Simulation summary

At the PBEsol level, MgHfZr (#10) (1 + 1 superlattice) shows an average DOS within approximately ±0.4 eV of the Fermi level of 0.760 states/eV per atom, a Voigt–Reuss–Hill shear modulus of 47.58 GPa, an isotropic Young's modulus in the Voigt–Reuss–Hill (VRH) scheme of 118.2 GPa, a Poisson's ratio (Voigt–Reuss–Hill average) of 0.242, a longitudinal sound velocity v_l (polycrystalline) of 4.381 km s⁻¹ and a transverse elastic wave velocity in the polycrystal of 2.555 km s⁻¹.
According to PBEsol, HfZrCdC (#12) (2 + 2 superlattice) has an average DOS within approximately ±0.4 eV of the Fermi level of 0.416 states/eV per atom.
According to r2SCAN, B2 MgY (#221) has an average DOS within approximately ±0.4 eV of the Fermi level of 0.995 states/eV per atom.
At the LAK level, YSn (#63) shows an average DOS within approximately ±0.4 eV of the Fermi level of 0.488 states/eV per atom.
At the AM05 level, TaRh (#51) shows an average DOS within approximately ±0.4 eV of the Fermi level of 0.912 states/eV per atom.
According to PBEsol, Mg4Ta2Pd3Pt3 (P4/mmm) (1 + 1 superlattice) has an average DOS within approximately ±0.4 eV of the Fermi level of 0.438 states/eV per atom.
According to r2SCAN, Mn2Co4SiGe (P4/mmm) (1 + 1 superlattice) has an average DOS within approximately ±0.4 eV of the Fermi level of 0.331 states/eV per atom, a spin polarisation in the vicinity of the Fermi level of 73.92 %, a largest local spin magnetic moment μ_spin of 3.283 Bohr magnetons and a μ_orb of the most magnetic element of 0.011 Bohr magnetons.
At the r2SCAN level, orthorhombic chromium monoboride shows an average DOS within approximately ±0.4 eV of the Fermi level of 0.631 states/eV per atom.
According to TM, La2Co2NiPt (Pmma) (1 + 1 superlattice) has an average DOS within approximately ±0.4 eV of the Fermi level of 0.801 states/eV per atom, a spin polarisation in the vicinity of the Fermi level of -17.45 % and a largest local spin magnetic moment μ_spin of 1.000 Bohr magnetons.
At the r2SCAN level, Zr2B (R-3m) shows an average DOS within approximately ±0.4 eV of the Fermi level of 0.604 states/eV per atom.
According to HSE06, MnFeNi4Si2 (P4/mmm) has an average DOS within approximately ±0.4 eV of the Fermi level of 0.181 states/eV per atom, a spin polarisation in the vicinity of the Fermi level of 37.21 % and a largest local spin magnetic moment μ_spin of 3.846 Bohr magnetons.
According to PBEsol, PdAg2Au2 (Pmmm) (1 + 1 superlattice) has an average DOS within approximately ±0.4 eV of the Fermi level of 0.319 states/eV per atom.
At the HSEsol level, ordered Hf0.5Ti0.5W2N (#11) (2 + 2 superlattice) shows an average DOS within approximately ±0.4 eV of the Fermi level of 0.436 states/eV per atom.
At the OFR2 level, CrFe2Ru (#119) (remark: doubtful) shows an average DOS within approximately ±0.4 eV of the Fermi level of 1.182 states/eV per atom, a spin polarisation in the vicinity of the Fermi level of -3.18 % and a largest local spin magnetic moment μ_spin of 1.771 Bohr magnetons.
According to HSE06, ordered Hf2Zr0.5Ti0.5N (#65) (1 + 1 superlattice) has an average DOS within approximately ±0.4 eV of the Fermi level of 0.405 states/eV per atom.
At the PBEsol level, CrMoB3 (Amm2) (1 + 1 superlattice) shows an average DOS within approximately ±0.4 eV of the Fermi level of 0.566 states/eV per atom, a spin polarisation in the vicinity of the Fermi level of 12.14 % and a largest local spin magnetic moment μ_spin of 1.113 Bohr magnetons.
According to rev-vdW-DF2, 1T-tantalum(IV) selenide has an average DOS within approximately ±0.4 eV of the Fermi level of 0.483 states/eV per atom, a Voigt–Reuss–Hill shear modulus of 30.89 GPa, an isotropic Young's modulus in the Voigt–Reuss–Hill (VRH) scheme of 74.77 GPa, an elastic tensor component C11 of 138.8 GPa, an elastic tensor component C12 of 23.76 GPa and an elastic tensor component C13 of 15.47 GPa.
At the r2SCAN level, Nb2NiRu (#51) (4 + 4 superlattice) shows an average DOS within approximately ±0.4 eV of the Fermi level of 0.986 states/eV per atom.
At the r2SCAN level, Co2NiCuAl2In2 (#25) (1 + 1 superlattice) shows an average DOS within approximately ±0.4 eV of the Fermi level of 0.390 states/eV per atom, a spin polarisation in the vicinity of the Fermi level of -16.88 % and a largest local spin magnetic moment μ_spin of 1.035 Bohr magnetons.
According to r2SCAN, Y2ScGaC (P4/mmm) has an average DOS within approximately ±0.4 eV of the Fermi level of 0.274 states/eV per atom.
According to r2SCAN, Ta2Rh2Cu2Ni3Pt3 (#160) (2 + 2 superlattice) has an average DOS within approximately ±0.4 eV of the Fermi level of 0.890 states/eV per atom.
According to PBEsol, Ni2Pd2Au (Pmmn) (2 + 2 superlattice) has an average DOS within approximately ±0.4 eV of the Fermi level of 1.347 states/eV per atom, a spin polarisation in the vicinity of the Fermi level of -57.43 % and a largest local spin magnetic moment μ_spin of 0.814 Bohr magnetons.
According to PBEsol+SOC, LaAgPb (#186) has an average DOS within approximately ±0.4 eV of the Fermi level of 0.274 states/eV per atom.
According to HSE06, Ba2La4FeCo (#160) (1 + 1 superlattice) has an average DOS within approximately ±0.4 eV of the Fermi level of 0.863 states/eV per atom.
At the rSCAN level, Hf3N (#167) shows an average DOS within approximately ±0.4 eV of the Fermi level of 0.602 states/eV per atom.
At the PBEsol level, Mg4Ru2CuAg (#123) (2 + 2 superlattice) shows an average DOS within approximately ±0.4 eV of the Fermi level of 0.498 states/eV per atom.
According to r2SCAN, WAl5 (#182) has an average DOS within approximately ±0.4 eV of the Fermi level of 0.173 states/eV per atom.
According to r2SCAN, MnCoZn2 (P4/mmm) has an average DOS within approximately ±0.4 eV of the Fermi level of 0.414 states/eV per atom, a spin polarisation in the vicinity of the Fermi level of -33.06 %, a largest local spin magnetic moment μ_spin of 3.650 Bohr magnetons and a μ_orb of the most magnetic element of 0.002 Bohr magnetons.
At the optB88-vdW level, In2AlGaN2As2 (Pc) (2 + 2 superlattice) shows an average DOS within approximately ±0.4 eV of the Fermi level of 0.092 states/eV per atom.
At the LDA level, Y2BiO2 (#139) shows an average DOS within approximately ±0.4 eV of the Fermi level of 0.119 states/eV per atom.
According to r2SCAN, Mo6RhGa (#200) has an average DOS within approximately ±0.4 eV of the Fermi level of 0.877 states/eV per atom.
According to r2SCAN, Co2Ni2In2BiSb (#6) (1 + 1 superlattice) has an average DOS within approximately ±0.4 eV of the Fermi level of 0.676 states/eV per atom.